[r2SCAN+D3(BJ)] COS (space group R3m), at 4.5 GPa: volume per atom = 15.9 Å3/atom